Simulation summary

Compound & Case & Functional & Remark & Result \\
\hline
free pair of neutral yttrium and gold atoms & lowest-energy spin-unrestricted solution found & scalar-relativistic r²SCAN & - & twice the total spin projection (2S_z) at 1.4 Å 2; twice the total spin projection (2S_z) at 1.5 Å 2; twice the total spin projection (2S_z) at 1.6 Å 2 \\
free pair of neutral yttrium and mercury atoms & lowest-energy spin-unrestricted solution found & scalar-relativistic ωB97M-V & unlike r2SCAN's & twice the total spin projection (2S_z) at 0.6 Å 3; twice the total spin projection (2S_z) at 0.7 Å 1; twice the total spin projection (2S_z) at 2.2 Å 1; twice the total spin projection (2S_z) at 2.4 Å 1 \\
free pair of neutral niobium and tin atoms & lowest-energy spin-unrestricted solution found & scalar-relativistic r²SCAN & - & twice the total spin projection (2S_z) at 0.8 Å 1; twice the total spin projection (2S_z) at 0.9 Å 1; twice the total spin projection (2S_z) at 1 Å 1; twice the total spin projection (2S_z) at 1.1 Å 1; twice the total spin projection (2S_z) at 1.2 Å 1; twice the total spin projection (2S_z) at 1.3 Å 3 \\
an isolated pair of neutral Sc and Fe atoms & lowest electronic state found, spin-unrestricted & scalar-relativistic MP2 & less sure, as one determinant describes the pair poorly; unlike r2SCAN's & twice the total spin projection (2S_z) at 1.8 Å 3 \\
free pair of neutral antimony and bismuth atoms & lowest-energy spin-unrestricted solution found & scalar-relativistic LDA & unlike r2SCAN's & twice the total spin projection (2S_z) at 0.6 Å 2; twice the total spin projection (2S_z) at 0.7 Å 0.00; twice the total spin projection (2S_z) at 0.8 Å 2 \\
an isolated pair of neutral Mo and Re atoms & lowest electronic state found, spin-unrestricted & scalar-relativistic CCSD(T) & unlike r2SCAN's & twice the total spin projection (2S_z) at 0.8 Å 1 \\
free pair of neutral zinc and selenium atoms & lowest-energy spin-unrestricted solution found & scalar-relativistic Hartree-Fock & unlike r2SCAN's & twice the total spin projection (2S_z) at 2 Å 2; twice the total spin projection (2S_z) at 2.2 Å 2 \\
free pair of neutral potassium and calcium atoms & lowest-energy spin-unrestricted solution found & scalar-relativistic LDA & unlike r2SCAN's & twice the total spin projection (2S_z) at 0.25 Å 1; twice the total spin projection (2S_z) at 0.7 Å 1 \\
free pair of neutral nitrogen and gallium atoms & lowest-energy spin-unrestricted solution found & scalar-relativistic LDA & unlike r2SCAN's & twice the total spin projection (2S_z) at 1.5 Å 0.00 \\
free pair of neutral nitrogen and sulfur atoms & lowest-energy spin-unrestricted solution found & scalar-relativistic r²SCAN & - & twice the total spin projection (2S_z) at 0.1 Å 3; twice the total spin projection (2S_z) at 0.125 Å 3; twice the total spin projection (2S_z) at 0.15 Å 3; twice the total spin projection (2S_z) at 0.2 Å 1; twice the total spin projection (2S_z) at 0.25 Å 1; twice the total spin projection (2S_z) at 0.3 Å 1 \\
free pair of neutral rhodium and rhenium atoms & lowest-energy spin-unrestricted solution found & scalar-relativistic r²SCAN & - & twice the total spin projection (2S_z) at 0.4 Å 4; twice the total spin projection (2S_z) at 0.45 Å 4; twice the total spin projection (2S_z) at 0.5 Å 4; twice the total spin projection (2S_z) at 0.6 Å 6; twice the total spin projection (2S_z) at 0.7 Å 6; twice the total spin projection (2S_z) at 0.9 Å 4 \\
free pair of neutral vanadium and arsenic atoms & lowest-energy spin-unrestricted solution found & scalar-relativistic MP2 & unlike r2SCAN's & twice the total spin projection (2S_z) at 1 Å 0.00; twice the total spin projection (2S_z) at 1.5 Å 2; twice the total spin projection (2S_z) at 1.8 Å 0.00 \\
an isolated pair of neutral Mn and Rh atoms & lowest electronic state found, spin-unrestricted & scalar-relativistic LDA & unlike r2SCAN's & twice the total spin projection (2S_z) at 1.2 Å 0.00; twice the total spin projection (2S_z) at 1.3 Å 0.00; twice the total spin projection (2S_z) at 1.4 Å 0.00 \\
free pair of neutral argon and niobium atoms & lowest-energy spin-unrestricted solution found & scalar-relativistic LDA & unlike r2SCAN's & twice the total spin projection (2S_z) at 0.5 Å 1; twice the total spin projection (2S_z) at 1.2 Å 3; twice the total spin projection (2S_z) at 1.4 Å 3; twice the total spin projection (2S_z) at 1.5 Å 3; twice the total spin projection (2S_z) at 1.6 Å 3 \\
free pair of neutral helium and manganese atoms & lowest-energy spin-unrestricted solution found & scalar-relativistic Hartree-Fock & unlike r2SCAN's & twice the total spin projection (2S_z) at 0.25 Å 1; twice the total spin projection (2S_z) at 0.3 Å 1; twice the total spin projection (2S_z) at 0.35 Å 3; twice the total spin projection (2S_z) at 0.7 Å 3; twice the total spin projection (2S_z) at 1 Å 5; twice the total spin projection (2S_z) at 1.1 Å 5 \\
an isolated pair of neutral In and Ir atoms & lowest electronic state found, spin-unrestricted & scalar-relativistic MP2 & unlike r2SCAN's & twice the total spin projection (2S_z) at 1.8 Å 0.00 \\